Within r²SCAN with HSE06 band edges, vanadium incorporated on the Zn sublattice in BeZn2O3 (Imm2, orthorhombic) (at the chemical potential limit most favorable to the defect) (remark: further charges may be stable) is found to have a formation energy with Fermi level in mid gap of -0.04 eV. Within r2SCAN meta-GGA, NaCu(SO4)F (C2/c) is found to have a rms displacement at 298 K (Na, a) of 0.227 Å, a rms displacement at 298 K (Na, b) of 0.101 Å, a rms displacement at 298 K (Na, c) of 0.355 Å, a rms displacement at 298 K (Cu, a) of 0.120 Å, a rms displacement at 298 K (Cu, b) of 0.091 Å and a rms displacement at 298 K (Cu, c) of 0.079 Å. Interstitial Cd in Cd4MgS5 (R3m, rhombohedral) was studied in r²SCAN+rVV10 with HSE06 band edges (remark: further charges may be stable), where its transition level above valence band (+2/+1) equals 2.24 eV, its transition level below conduction band (+2/+1) equals 0.15 eV, its transition level above valence band (+1/0) equals 2.35 eV and its transition level below conduction band (+1/0) equals 0.04 eV. Ni incorporated on the Ta site in amorphous O71.43Ta28.57 was studied in HSE06 hybrid DFT (remark: this method missed its lab check; a learned potential made the glass), where its standard deviation over sites of the vertical level above valence band (charge -2 to -1) equals 0.08 eV, its standard deviation over sites of the vertical level above valence band (charge -2 to -3) equals 0.17 eV and its standard deviation over sites of the vertical level above valence band (charge -3 to -2) equals 0.14 eV.